Calculated properties

compound, symmetry, theory, result
CsGeFBr2, P21/m, HSE06, average distance between each Ge atom and its closest neighbour 1.824 Å
C1 Ge5 Si1 Sn1, "Pm, #6", PBEsol, average distance between each Ge atom and its closest neighbour 2.312 Å; average distance between each Sn atom and its closest neighbour 2.317 Å